[DFT (PBEsol)] Y2GeAs (space group Cmcm): near-Fermi-level density of states (DOS, window half-width ≈ 0.2 eV) = 0.336 states/eV per atom
[DFT (r2SCAN)] trigonal FeCo3Ga2 (space group P-3m1, #164), Mn substituting for Fe (MnFe), 16.7% Mn substitution: near-Fermi-level density of states (DOS, window half-width ≈ 0.4 eV) = 0.473 states/eV per atom, DOS spin polarization near E_F = -2.89 %, net magnetic moment of the simulation cell (spin only) = 32.58 μB, largest atomic spin magnetic moment = 3.089 μB
[DFT (r2SCAN)] monoclinic NbMoSe4 (space group C2/m, #12), 2D sheet, 1-layer-thick film (remark: doubtful: it includes the strain energy of another functional's geometry): ΔH_f = -0.8 eV atom⁻¹
[r2SCAN+D4] orthorhombic InGaAsSb (space group P2221, #17), neutral As vacancy defect (VAs), 32-atom cell, chemical potentials of the pure elements: E_f = 2.8 eV
[r2SCAN+rVV10] Ag4SiO4 (space group P42/n), In substituting for Si, 1 in 4: calculated maximum bandgap in the neighbourhood of the Fermi energy = 0.870 eV, calculated ε(lowest unoccupied) − ε(highest occupied) = 0.000 eV
[DFT-LDA] Y6C2N (space group C2/m), neutral Y vacancy (next to 3 C), 36-atom cell, from the pure elements (remark: doubtful: it includes the strain energy of another functional's geometry): E_f = 3.7 eV
[PET-MAD-S 1.6+D3(BJ) (machine-learned potential)] monoclinic W2Mo3S2Se8 (space group Cm, #8): shear modulus (VRH average) = 29.59 GPa, VRH Young's modulus = 72.00 GPa, VRH Poisson's ratio = 0.216
[DFT (r2SCAN)] GaSF, neutral S vacancy defect (VS) in a sheet, 48-atom supercell (remark: doubtful): electron affinity (EA) = 4.3 eV
[hybrid DFT (HSE06)] Y4In3GaAl8 (space group I4/mmm): calculated E_g = 0.0 eV
[BEEF-vdW] Zr3RuFe2 (space group P4/mmm), neutral Ru vacancy, 24-atom cell: near-Fermi-level density of states (DOS, window half-width ≈ 0.4 eV) = 0.641 states/eV per atom, DOS spin polarization near E_F = 16.72 %, net magnetic moment of the simulation cell (spin only) = 2.031 μB, largest atomic spin magnetic moment = 0.598 μB
[HSE12s] TaO2I (space group Cmcm), sheet, 1 layer: average electron effective mass = 0.32 m0
[DFT (PBEsol)] In2ZrF6 (space group C2/m) (remark: doubtful: it relaxed to a cell whose proportions differ from the given one's by over 8%): mean atomic volume = 19 A^3/atom
[PET-MAD-S 1.6 (machine-learned potential)] monoclinic ZrTe2(001) surface (space group C2/m, #12), 14.5 Å thick film: surface energy γ = 0.8 J/m2
[r2SCAN+SOC] Au4Al (space group I4/m), (101) surface, 11.6 Å film: workfunction = 4.9 eV
[hybrid DFT (HSE06)] BaMgAg, slab model of the (001) surface, thickness t ≈ 9 Å (ordered-cell indices), Sr substitution at the outermost Ba sites: workfunction = 2.5 eV
[DFT-LDA] Bi5SbS3Te6, neutral S vacancy defect (VS) (site 1 of 3) in a sheet, 30-atom cell, chemical potentials of the pure elements (remark: doubtful: it includes the strain energy of another functional's geometry): E_f = 1.7 eV
[HSE12s] tetragonal KHI2(100) surface (space group I4/mcm, #140), 7.9 Å thick film: ionization potential (IP) = 6.9 eV
[hybrid DFT (HSE06)] orthorhombic Rb2Zn3S4 (space group Ibam, #72), neutral S vacancy defect (VS), 36-atom supercell: calculated maximum bandgap in the neighbourhood of the Fermi energy = 3.211 eV, calculated ε(lowest unoccupied) − ε(highest occupied) = 3.211 eV
[mBEEF] tetragonal Ti3Cu2Ga (space group P4/mmm, #123): near-Fermi-level density of states (DOS, window half-width ≈ 0.2 eV) = 0.983 states/eV per atom
[DFT (r2SCAN)] rhombohedral AmSb (space group R-3m), zirconium-for-americium substitution, 1 of 14 replaced: near-Fermi-level density of states (DOS, window half-width ≈ 0.4 eV) = 1.711 states/eV per atom, DOS spin polarization near E_F = 7.73 %, net magnetic moment of the simulation cell (spin only) = 6.594 μB, largest atomic spin magnetic moment = 6.507 μB
[HSE06+D3(BJ)] Pt5SSe5Te4 (space group P3m1): near-Fermi-level density of states (DOS, window half-width ≈ 0.4 eV) = 0.251 states/eV per atom
[DFT (r2SCAN)] YIn3N4 (space group Pm-3m), C substituting for N (next to 6 In), 6.25% C: near-Fermi-level density of states (DOS, window half-width ≈ 0.4 eV) = 0.300 states/eV per atom
[hybrid DFT (HSE06)] orthorhombic Cs2IrOCl5(001) surface (space group Cmcm, #63), 12.9 Å thick film: surface energy γ = 0.1 J/m2
[hybrid DFT (HSE06)] HfSbTe (space group Immm), (100) surface, 3.8 Å film: calculated E_g = 0.7 eV
[DFT-LDA] cubic Laves phase NbCr2, Sr substituting for Nb (SrNb), 1/8 substitution: near-Fermi-level density of states (DOS, window half-width ≈ 0.4 eV) = 1.103 states/eV per atom
[DFT (r2SCAN)] HgZn3S4 (space group Pmn21), Bi substituting for S (site 2 of 3), 1 in 16: net magnetic moment of the simulation cell (spin only) = 1 μB, largest atomic spin magnetic moment = 0.234 μB
[GFN1-xTB (tight binding)] tetragonal GeSi6 (space group I41/amd, #141), Ga substituting for Si (GaSi) (site 1 of 3), 4.17% Ga substitution: calculated ε(lowest unoccupied) − ε(highest occupied) = 0.000 eV
[hybrid DFT (HSE06)] tetragonal La8PtGe5 (space group I-4, #82), In substituting for Ge (InGe) (site 2 of 2), 1/10 substitution (remark: doubtful: it includes the strain energy of another functional's geometry): ΔE_sub = 1.4 eV
[vdW-DF2] cubic Ni6Zn2C(111) surface (space group Fm-3m, #225), 16.6 Å thick film: workfunction = 5.4 eV
[DFT (r2SCAN)] CdAl4As4Se (space group R3m), (11-20) surface, 4.0 Å film: electron affinity (EA) = 3.5 eV
[SevenNet-l3i5 (machine-learned potential)] cubic LaRh3In4 (space group Im-3m, #229) (remark: doubtful: the cell and its end members may not have kept one structure): RhIn–LaIn mixing energy (Pm-3m endmembers as reference) = 342.4 meV per atom
[hybrid DFT (HSE06)] cubic Ti3Sn (space group Pm-3m, #221), Pt substituting for Ti (PtTi), 1/24 substitution: ΔE_sub = -0.9 eV